Simulation summary

r2SCAN+rVV10, against HSE06's band edges gives interstitial In in CuIn3As2Se2 (P-4m2) a depth of the deepest CTL from the closest band edge of 0.09 eV.
an optimally tuned hybrid (PBE-based) gives ScAlTe$_3$ (Cmc2$_1$) a short-range HFX fraction α$_{SR}$ (tuned) of 33.7 % and a spread of the Wannier function used for tuning of 3.08 Å².
r2SCAN+rVV10 predicts that CaP$_3$ (C2/m) has a cell volume per atom of 20.0 Å³ per atom.
derived from HSE06, and from the study of doping limits (r2SCAN, against HSE06's band edges) gives K$_2$NaBP$_2$ (C2/m) an energy span from the hole-doping limit to the electron-doping limit of 1.89 eV.
r²SCAN gives the (11$\bar{2}$1) face of PrNiIn (P$\bar{6}$2m) (remark: on the PrNi side of (11−21), with the saddle 0.74 eV below the gas) a r2SCAN activation energy for H$_2$S dissociation from the gas phase of 0.00 eV.
r2SCAN+rVV10 predicts that AgAl15Bi8As8 (C2) has a rigidity modulus of 24 GPa and a Young's modulus of elasticity of 63 GPa.
r2SCAN (on a learned potential's structures, which DFT didn't relax again where its forces were small, with any size correction from that potential's own relaxations) gives Pb4Zr3TiO12 (I4mm) (remark: here with no correction for the supercell's size) a diffusion barrier of interstitial copper along the most favourable path of 1.321 eV.
HSE gives K$_3$Tb(PO$_4$)$_2$ (P$\bar{3}$m1) (remark: 4f levels left out) a calculated band-gap energy of 6.70 eV.
derived from HSE06, and from the study of doping limits (r2SCAN+rVV10, against HSE06's band edges) predicts that Cd$_2$ZnSe$_3$ (Imm2) has an energy span from the hole-doping limit to the electron-doping limit of 2.62 eV.
r²SCAN predicts that the (10-17) surface of Y4TiN4 (R-3m) has a workfunction of 2.74 eV.
r²SCAN gives Li$_3$Sc$_5$Te$_8$ (R$\bar{3}$m) a D$_{calc}$ of 5.12 g/cc, a decomposition energy (negative if stable) of 19 meV per atom, an E$_{coh}$ of 4.06 eV/atom and a total density of states (TDOS) at E$_F$ of 0.36 per eV per atom.
r²SCAN predicts that SmCu2Ge2 (I4/mmm) (remark: 4f levels left out) has a calculated band-gap energy of 0.00 eV.
r²SCAN predicts that MgFeGe (P4/nmm) has a cell volume per atom of 16.0 Å³ per atom.
HSE gives In$_2$HfO$_5$ (Pnma) a calculated band-gap energy of 3.12 eV.
GGA-PBEsol gives a dilute Sr solute in ScHf3N (Pmn21) a ΔH$_{sol}$(Sr) of 2.41 eV, a Sr dissolution enthalpy under solute-saturated conditions of 2.41 eV and a relaxation volume of the Sr solute of 9.5 Å^3.
r²SCAN gives Co$_3$Ni$_9$P$_4$ (P1) a net magnetic moment μ of 0.00 μB per atom.
HSE predicts that LiVMoO$_6$ (Cm) has a net magnetic moment μ of 0.00 μB per atom.
r²SCAN gives interstitial He in Pt9Zn2Sb (P4/mmm) a binding energy of an extra helium atom to the host lattice of -3.67 eV, a ΔV$_{rel}$(He_i) of 10.7 Å^3 and a change in total cell magnetisation on addition of one helium atom of 0.00 μB.
the study of a defect (r2SCAN, against HSE06's band edges) predicts that Co on In's site in InS (Pnnm) has an energy of formation of the defect with the Fermi energy at the gap centre, in the growth limit that favours it of 1.31 eV.
r2SCAN+rVV10 gives the (211) face of Ir a surface formation energy of 3.49 J m-2.
BEEF-vdW, on RPBE's structures predicts that the (301) surface of Ni5Cu4 (I4/mmm) has a BEEF-vdW adsorption energy of COOH of -0.84 eV, a COOH adsorption energy minus HCOO adsorption energy using the BEEF-vdW functional of 0.46 eV and a BEEF-vdW adsorption energy of HCOO of -1.30 eV.
the study of a defect (r2SCAN, against HSE06's band edges) gives interstitial silicon (Si$_\text{i}$) in La$_3$Al$_5$O$_{12}$ garnet an energy of formation of the defect with the Fermi energy at the gap centre, in the growth limit that favours it of 0.68 eV and an interstitial formation energy at mid-gap (elemental reference) of 0.68 eV.
a hydrogen-like model (on r2SCAN's band mass) predicts that interstitial silver (Ag$_\text{i}$) in Zn$_5$Al$_2$S$_8$ (I$\bar{4}$m2) (remark: a hydrogen-like estimate) has a donor level below the CBM (DD-RSH-CAM) of 0.05 eV and a deepest defect level from the nearest band edge (DD-RSH-CAM) of 0.05 eV.
r²SCAN predicts that Li$_{24}$CrNb$_7$O$_{32}$ (Cm) has a cell volume per atom of 9.1 Å³ per atom.